Formula, System, Theory, Remark, Energy of reaction for ligand uptake [eV]
amorphous HfF4, "reaction HfBr3* + F* + HBr(g) → HfBr4* + HF(g) at a top Hf atom (originally bonded to 6 F), 1.39 nm² cell", RPBE//r²SCAN+rVV10, not checked against measurements; a state may be metastable; one site of one small amorphous model, 0.96
InF3(01-12) surface, "reaction In* + F* + Hacac(g) → In(acac)* + HF(g) at a top In atom (originally bonded to 6 F), lateral cell area of 1.17 nm²", r²SCAN+rVV10, not checked against measurements, -0.41
fluorinated rutile SnO2(110) (9.3 F/nm²), "reaction Sn* + F* + Si(CH3)3(OCH3)(g) → Sn(OCH3)* + SiF(CH3)3(g) at a top Sn atom (originally bonded to 5 O and 1 F), lateral cell area of 1.29 nm²", HSE06-D3(BJ)//r²SCAN+rVV10, not checked against measurements; a state may be metastable; sensitive to the slab's thickness, -0.34
amorphous form of AlF3, "reaction AlI2* + F* + HI(g) → AlI3* + HF(g) at a top Al atom (originally bonded to 5 F), lateral cell area of 1.39 nm²", RPBE//r²SCAN+rVV10, not checked against measurements; a state may be metastable; one site of one small amorphous model, 1.13
δ-ZnCl2(100), "reaction Zn* + THF(g) → Zn(THF)* at a top Zn atom (originally bonded to 4 Cl), 1.82 nm² cell", ωB97M-V//r²SCAN+rVV10, not checked against measurements, -0.76
"fluorinated monoclinic HfO2(-111), with 18.3 F per nm²", "reaction HfCl3* + F* + SiCl4(g) → HfCl4* + SiFCl3(g) at a top Hf atom (originally bonded to already come out onto the surface, 6.3 Å from its site, and has 6 F), in a rebuilt form of the surface, 1.31 nm² cell", HSE06-D3(BJ)//r²SCAN+rVV10, "not checked against measurements; a state may be metastable; includes a rearrangement of the surface; the surface has many rebuilt forms, and lower ones may exist; the surface is metastable, as it has a lower form", -0.07
amorphous form of AlOF, "reaction Al* + NH3(g) → Al(NH3)* at a top Al atom (originally bonded to 4 F and 2 O), rebuilt surface, 1.39 nm² simulation cell", r²SCAN+rVV10, not checked against measurements; a state may be metastable; one site of one small amorphous model, -1.30
fluorinated α-phase Al2O3(0001) with 10.2 F per square nanometre, "reaction Al* + F* + Hacac(g) → Al(acac)* + HF(g) at a top Al atom (originally bonded to 3 F and 3 O), rebuilt surface, 1.37 nm² simulation cell", HSE06-D3(BJ)//r²SCAN+rVV10, "not checked against measurements; the starting site has a lower form; the surface has many rebuilt forms, and lower ones may exist", -1.71
"fluorinated wz-ZnO(10-10), 11.9 F nm⁻²", "reaction Zn(CH3)* + F* + Al(CH3)3(g) → Zn(CH3)2* + AlF(CH3)2(g) at a top Zn atom (originally bonded to 4 F and 1 O), lateral cell area of 1.34 nm²", rev-vdW-DF2//r²SCAN+rVV10, "not checked against measurements; a state may be metastable; the surface is metastable, as it has a lower form", -0.35
CaF2(111), "reaction Ca* + F* + Sn(acac)2(g) → Ca(acac)* + SnF(acac)(g) at a top Ca atom (originally bonded to 7 F), 1.52 nm² cell", RPBE//r²SCAN+rVV10, not checked against measurements, 0.49
NiCl2(10-14) surface, "reaction Ni(tfac)* + Cl* + Htfac(g) → Ni(tfac)2* + HCl(g) (tfac = trifluoroacetylacetonate) at a top Ni atom (originally bonded to 5 Cl), lateral cell area of 1.44 nm²", HSE06-D3(BJ)//r²SCAN+rVV10, not checked against measurements, 0.37
bare anatase TiO2(101) surface, "reaction Ti* + HCOOH(g) → Ti(HCOO)* + H* (on O) at a top Ti atom (originally bonded to 5 O), lateral cell area of 1.55 nm²", RPBE//r²SCAN+rVV10, not checked against measurements, -0.27